Calculated properties

Formula	Case	Method	Remark	Result
amorphous SiO2 with 4.1 OH per nm²	band of the Si-O stretch of OH bonded to Si (mixed with the bend of OH bonded to Si; motion of the slab's own bonds; the higher in wavenumber of 2 such; one mode per cell) at the reacting site after the step O-H* + SiCl4 → O-SiCl3* + HCl, 1.5 nm² cell	DFT (PBEsol)	not checked against measurements; one small patch, and a learned potential made the glass; another conformer than in r2SCAN+rVV10; the product may have lower forms; less sure, as it couples to atoms that were held; rough, from few k-points	infrared intensity (per cell, summed over both in-plane directions) 26 km/mol
clean alpha-Al2O3 (0001)	band of the antisymmetric deformation of CH3 bonded to Si (the higher in wavenumber of 2 such; one mode per cell) at the reacting site after the step SiMe3Cl → SiMe3* + Cl*, cell area 1.4 nm²	DFT (PBEsol)	not checked against measurements; other bonds also changed, which the equation doesn't show; the product may have lower forms	infrared intensity (per cell, field normal to the surface) 2.9 km/mol